DFT results

formula, space group, case, method, remark, result
gas-phase ion-pair formation e⁻ + Mo(NtBu)2F2 → Mo(NtBu)F2⁻ + NtBu⁺ (rearranged) + e⁻, -, -, PBE0-D3(BJ)//ωB97X-D3(BJ), not checked against measurements, "Eth (thermochemical, 0 K) 9.26 eV"
BF adsorbed on Ir(211), -, -, RPBE//rev-vdW-DF2, the same calculation in rev-vdW-DF2 missed its lab check, "reaction energy to form it from the gases BH3, HF and H2 -3.02 eV"
"polar o-ZrO2 with 12.5% of the cations replaced by Al, placed by filling adjacent cation planes normal to its b axis in turn, and 3.12% of the O sites vacant for compensation", -, "variable-cell relaxation to zero stress, Zr28Al4O62 supercell", r2SCAN, not checked against measurements; the polar phase is strongly distorted, direction-averaged optical permittivity 4.78
reaction Rh(EtCp)* → Rh(cyclo[C(CHCH3)CHCHCHCH])* + H* on Rh(111) precovered with 4.0 N per nm², -, supercell area of 1.01 nm², rev-vdW-DF2, -, carbon-hydrogen distance in the activated complex (bond being broken) 1.58 Å; magnitude of the TS imaginary frequency with the slab atoms held fixed 816 cm^-1; q_Bader(ads) at the TS 0.48 e; ZPE difference between transition state and initial state -0.19 eV
Zr adatom on the Zr-terminated (110) surface of CuAl2-type Zr2Si, -, "bulk-terminated, minimum-surface-energy termination", RPBE, not checked against measurements; this ideal face wouldn't be stable in equilibrium, effective formation energy at 300 °C relative to the stoichiometric bulk crystal 1.08 eV
rutile TiO2 with 1 In for Ti and 1 Sb for Ti in 8 formula units, -, "lowest arrangement found, stress-free, space group Cm, the ideal rutile cell's axes a ≤ b", LDA, the same calculation in PBEsol on the r2SCAN+rVV10 structure missed its lab check, "ε∞,aa 6.27; ε^∞_bb 6.27; high-frequency dielectric constant along c 7.30"
CrB-type niobium monoboride, Cmcm, -, PBEsol + Boltzmann transport, the same calculation in r2SCAN missed its lab check, "electrical resistivity due to phonon scattering at 295 K, current along a 11.4 μΩ cm; electron-phonon resistivity at 295 K along [010] 8.03 μΩ cm; ρc(295 K), phonon-limited 7.52 μΩ cm; phonon-limited electrical resistivity at 295 K, averaged over directions 8.68 μΩ cm"
gas-phase ion-pair formation e⁻ + TeMeBr → TeBr⁻ + CH3⁺ + e⁻, -, -, B2GP-PLYP-D3(BJ)//ωB97X-D3(BJ), not checked against measurements, "Eth (thermochemical, 0 K) 9.62 eV"
the reaction cyclo[CH(SiI)CHCHCHCH]* → (Cp)* + SiI* on Si-terminated C54-TiSi2(111), -, -, rev-vdW-DF2, not checked against measurements; the surface itself rearranges, reaction energy with each species adsorbed separately -0.17 eV
"CH3C(CH2)CH3/RuSi(110) (CsCl-type, Ru/Si-terminated)", -, -, r2SCAN+rVV10//rev-vdW-DF2, the same calculation in rev-vdW-DF2 missed its lab check, "adsorption energy, with more negative values meaning stronger binding -0.95 eV; formation energy relative to CH4(g) and H2(g) 2.75 eV"
silicon, P63/mmc, "four-layer cubic inclusion on (0001), for the two interfaces together", LDA on r2SCAN geometries, not checked against measurements, fault energy per unit area -112 mJ/m²
the reaction SiF* + H* → HF* + Si* on Si-terminated tetragonal WSi2(112), -, -, harmonic transition-state theory on RPBE//rev-vdW-DF2, -, "common logarithm of the rate constant of the back reaction in s⁻¹ per site, at 300 °C and unit coverages 6.8"
CH3NH* dissociation to CH3* + NH* on NbSi2(10-12)-Si, -, -, harmonic transition-state theory on RPBE//rev-vdW-DF2, the surface itself rearranges, "log10 of the rate constant of the forward reaction in s⁻¹ at 200 °C -9.4; log10 of the rate constant of the forward reaction in s⁻¹ at 300 °C -5.3; log10 of the rate constant of the forward reaction in s⁻¹ at 400 °C -2.4; common logarithm of the rate constant of the back reaction in s⁻¹ per site, at 300 °C and unit coverages -10.9"
gas-phase reaction ScCp2(OSiMe3) → ScCp2 + OSiMe3, -, -, r2SCAN-D4//PBE0-D3(BJ), not checked against measurements, "bond dissociation enthalpy, ΔH_298 502.2 kJ/mol"
AlBrCl2(ads) → AlBrCl(ads) + Cl(ads) on Al-terminated γ-TiAl(110), -, -, rev-vdW-DF2, this method puts whole depositions too far uphill, reaction energy with each species adsorbed separately 0.13 eV
amorphous In-Ga-Zn oxide (In:Ga:Zn = 1:3:6), -, "O atom (neighbours Ga at 1.87 Å (which has 4 O), Zn at 1.90 Å (4 O), Zn at 1.95 Å (4 O), Zn at 2.21 Å (4 O)), defect-free, quenched sample 3", r2SCAN, not checked against measurements; a learned potential made the glass, "ΔEB(O 1s, initial state) with respect to the pristine-film O average 0.13 eV"
OH-terminated amorphous Ta2O5 (4.7 OH nm⁻²), -, "3-hexyne adsorbed, surface cell area 1.27 nm²", ωB97M-V//r2SCAN+rVV10, not checked against measurements; one patch of a glass that a learned potential made; the slab has a lower form, E_ads of the molecule (negative = bound) -1.00 eV
hydroxylated m-HfO2(-111) with terminal and bridging OH coverages of 2.3 and 2.3 nm⁻², -, "C atom (in C5H7O2; bonded to 3 H and C; one of 2 alike) of reacted acetylacetone (enol) (split into C5H7O2 (on Hf) and H (on O)), coverage 0.76 × 10¹⁴ cm⁻²", r2SCAN on r2SCAN+rVV10 geometries, other products may be lower, "ground-state QTAIM charge of C -0.04 e; final-state partial charge on C from Bader analysis, including the charge of the core hole -1.13 e; core-hole-induced increase in the adsorbate's Bader electron count (overestimates CT) 0.12; spread of initial-state C 1s binding-energy shifts over like sites (maximum minus minimum) 0.13 eV"
α-quartz SiO2(0001) with 9.7 geminal silanols per nm², -, "etch step (*O)2SiF2 + FNO(g) → (*O)SiF3 + *ONO (FNO breaking the Si-O back bond), 1.44 nm² cell", transition-state theory on HSE06-D3(BJ)//r2SCAN+rVV10 with a ωB97M-V cluster correction, r2SCAN+rVV10 missed its lab check on barriers; a lower path may exist, log10 of the rate of passage through the TS in s⁻¹ per free site from the gas-phase reactant at 1 Torr and 25 °C -14.1; log10 of the rate of passage through the TS in s⁻¹ per free site from the gas-phase reactant at 1 Torr and 250 °C -7.9; log10 of the rate of passage through the TS in s⁻¹ per free site from the gas-phase reactant at 1 Torr and 600 °C -4.4; decadic logarithm of the barrier-crossing rate constant in s⁻¹ from the adsorbed state at 25 °C -7.8; decadic logarithm of the barrier-crossing rate constant in s⁻¹ from the adsorbed state at 250 °C 0.2; decadic logarithm of the barrier-crossing rate constant in s⁻¹ from the adsorbed state at 600 °C 4.4
a-Si3N4 surface bearing 4.3 NH2 groups and 4.3 NH groups per nm², -, "reaction [C5H7O2]* + MoO2Cl2 → Cl* + [C5H7O2]MoO2Cl at a full inhibitor layer of acetylacetone (enol) (bound by Hacac + NH2* → C5H7O2* + NH3; 3.4 per nm²), surface cell area 1.16 nm²", r2SCAN+rVV10, not checked against measurements; a higher saddle may lie on the way; its edge-sharing tetrahedra may be unusually reactive; one patch of a glass that a learned potential made; the slab has a lower form, "transition-state level, with the zero of energy at the separated reactants 2.45 eV; barrier height measured from the adsorbed state 3.46 eV"
asymmetric 61.9° grain boundary (1 -5 5)/(-7 -1 1) (Σ17) in fluorite PtAl2, -, -, r2SCAN, not checked against measurements; may depend on the cell's size, grain-boundary energy γGB 0.79 J/m²
gas-phase ion-pair formation e⁻ + RhCp(NCMe) → RhCp⁻ + MeCN⁺ + e⁻, -, NCMe: acetonitrile, PBE0-D3(BJ)//ωB97X-D3(BJ), not checked against measurements, "Eth (thermochemical, 0 K) 12.32 eV"
Si_Al at the Σ3 (111)[1-10] STGB in CsCl-type RhAl, -, solute coverage of one atom per 0.61 nm², r2SCAN, not checked against measurements, energy of the solute at its most stable segregation site minus that on a substitutional site in bulk RhAl -0.67 eV
amorphous InGaZnO4 of low density (5.53 g/cm³), -, "O atom (bonded to 1 In and 2 Ga at 1.86 to 2.13 Å), defect-free, quenched sample 3", LAK on r2SCAN geometries, such values missed their lab check; a learned potential made the glass, nuclear quadrupole coupling constant C_Q of ¹⁷O 5.97 MHz
tungsten carbide, P-6m2, "freestanding 1.06-nm-diameter nanowire oriented along the [0001] direction, modeled as a periodic W12C12 cell of 24 atoms", PBEsol on rescaled r2SCAN geometries, this method missed its lab check on elements' work functions, workfunction ϕ 5.13 eV
Al on Hf's site in a stack of monoclinic HfO2(010) between TiN(001) electrodes with 3.7 more O per nm², -, "5.9 Å from the electrode's outer plane at interface 1, in the monoclinic HfO2, at a site bonded to 7 O, 9.4×10¹³ per cm²", LAK, one site in one model; not checked against measurements, "defect formation energy, Fermi level at that of the electrode, fcc Al and hcp Hf references 1.98 eV"
one N atom replacing one O atom in amorphous Ga-Zn oxide (Ga:Zn atomic ratio 2:1), -, "O position with first-shell Ga at 1.83, 1.94 Å and Zn at 2.09 Å in the undefected host, EF at the CB minimum, (1/2)N2 and (1/2)O2 as energy references", HISS, "a learned potential made the glass; not checked against measurements, and a related check on crystals missed; one site in one model", "defect formation energy, q = -1 3.34 eV"
NH2* → NH* + H* step on the Si-terminated IrSi(011) slab (axes b < a < c), -, -, harmonic transition-state theory on rev-vdW-DF2, this method missed its lab check on barriers, "log10 of the rate constant of the forward reaction in s⁻¹ at 200 °C -3.2; log10 of the rate constant of the forward reaction in s⁻¹ at 300 °C -0.6; log10 of the rate constant of the forward reaction in s⁻¹ at 400 °C 1.3; common logarithm of the rate constant of the back reaction in s⁻¹ per site, at 300 °C and unit coverages 8.7"
bare TiN(100), -, "tetrakis(ethylmethylamido)hafnium adsorbed, 1.16 nm² cell", optB88-vdW//r2SCAN+rVV10, not checked against measurements; crowded by its periodic images, E_ads of the molecule (negative = bound) -2.68 eV
"Sc–Ti pair (neutral atoms, isolated)", -, lowest-energy spin-unrestricted solution found, scalar-relativistic r2SCAN, "spin-contaminated, so the true ground state's may differ", difference between the numbers of majority- and minority-spin electrons at 2 Å 5
zinc, P63/mmc, "coherent twin interface on the (10-11) plane, after a lateral shift from the ideal structure", RPBE on r2SCAN geometries, not checked against measurements, fault energy per unit area 159 mJ/m²
gas-phase reaction AlMe(NMe2)2 → AlMe(NMe2) + NMe2, -, -, ωB97M(2)//PBE0-D3(BJ), not checked against measurements, "bond dissociation enthalpy, ΔH_298 387.2 kJ/mol"